Computed values

CaNaF4 (C2/m) by r²SCAN → separation of the valence-band edges of the two spin channels 0.16 eV
YRb3F7 (Cm) by r²SCAN → separation of the valence-band edges of the two spin channels 0.03 eV
RbGd(SO4)2·H2O (P2_1/c) by r²SCAN → separation of the valence-band edges of the two spin channels 0.01 eV
SrAl3(BO3)4 (R32) by r²SCAN → separation of the valence-band edges of the two spin channels 0.04 eV
HfAgF6 (Fm-3m) by r²SCAN → separation of the valence-band edges of the two spin channels 0.41 eV
PaCoF6 (R-3) by r2SCAN+U → separation of the valence-band edges of the two spin channels 2.85 eV
GdKP4O12 (C2/c) by r²SCAN → separation of the valence-band edges of the two spin channels 0.00 eV
UCeRa2O6 (Fm-3m) by r2SCAN+U → separation of the valence-band edges of the two spin channels 1.75 eV